Q: What does HSE06 hybrid DFT give for a Ca atom occupying an In site (CaIn) in non-crystalline In₄₀O₆₀ (at.%) (remark: this method failed its lab check; a learned potential made the glass)?
A: The site-to-site spread (1σ) of the (0/-1) transition level above the valence band maximum is 0.20 eV.